1. rhombohedral CsCu₄P₂ (R3̄m, no. 166): r2SCAN meta-GGA theoretical density 5.90 g/cm^3, E_compound − E_competing phases 12 meV/atom, crystal binding energy relative to isolated atoms 3.53 eV atom⁻¹, DOS at the Fermi level 0.24 per eV per atom
2. tetragonal Ti₃Bi (I4/mmm, no. 139), (112) surface: DFT (PBEsol) specific surface energy 1.20 J m-2
3. monoclinic ScP₂O₂N₃ (P2₁/c, no. 14): r2SCAN meta-GGA enthalpy of formation -1.76 eV atom⁻¹
4. orthorhombic InGa₄Sb₅ (Cmc2₁, no. 36): the study of doping limits (r²SCAN, against HSE06's band edges) p-type Fermi level limit above Ev -0.95 eV, n-type Fermi-level limit below EC -0.33 eV
5. orthorhombic Zn₄Ta₂O₉ (Pbcn, no. 60): r2SCAN meta-GGA V/N 11.0 A^3/atom
6. Mg2SnTe4 (I-4): r²SCAN+rVV10 compression modulus 28 GPa
7. monoclinic Sr₂Ni₂GeP (P2₁, no. 4): r2SCAN meta-GGA enthalpy of formation -0.75 eV atom⁻¹
8. orthorhombic MnCo₂Ir₆ (Cmcm, no. 63), (001) surface, slab: large: RPBE N adsorption energy (RPBE) -0.24 eV, O adsorption energy (RPBE) 0.54 eV, RPBE adsorption energy of N relative to that of O -0.78 eV
9. monoclinic CsSi₃P₂ (C2/m, no. 12): r²SCAN+rVV10 net magnetization 0.00 μ_B/atom
10. YO (R-3m): r²SCAN+rVV10 V/N 17.9 A^3/atom
11. Co6O12H5 (P-1): r²SCAN+U enthalpy of formation -1.14 eV atom⁻¹
12. tetragonal Ni₂Te (P4/nmm, no. 129), (103) surface, NM calculation: r2SCAN meta-GGA (remark: perhaps lowered by a distortion) specific surface energy 0.37 J m-2
13. trigonal TaWTcC₂N (P3m1, no. 156), (101̄1) surface: r2SCAN meta-GGA specific surface energy 3.04 J m-2
14. rhombohedral Cd₄Ta₃SbO₁₄ (R3̄m, no. 166), (022̄1) surface: r2SCAN meta-GGA (remark: may be polar) specific surface energy 1.64 J m-2
15. orthorhombic BiAlO₃ (Pmc2₁, no. 26): a fit to the RPA's screening (on r²SCAN's bands) screening parameter μ 1.40 Å⁻¹
16. orthorhombic PaMnGe (Pnma, no. 62): r2SCAN meta-GGA (remark: the magnetic order is undecided) maximum on-site magnetic moment 3.23 μ_B, energy advantage of parallel spin alignment over the best alternative arrangement 4 meV per magnetic atom